DFT results

InGaZnO₄ in the amorphous phase, Zn atom (neighbours O at 1.90, 1.96 and 2.10 Å; H at 1.72 Å; nearest metal Zn at 2.94 Å; 1.72 Å from the defect) at an O vacancy holding one H (charge -1; as H on metal; the missing O was bonded to 3 In and 1 Zn; nearest metals In at 2.1 Å, Zn at 2.3 Å, In at 2.5 Å, In at 2.8 Å and Ga at 3.0 Å)
functional: HSE06 on r2SCAN geometries
remark: such values missed their lab check; a learned potential made the glass; it may ionize in a larger cell; metals trap two of the electrons, and in HSE06 such forms are almost never as stable as charge +1; includes a lasting rearrangement of the glass
electric quadrupole interaction constant C_Q(⁶⁷Zn): 24.1 MHz
asymmetry η_Q of the quadrupole coupling tensor: 0.14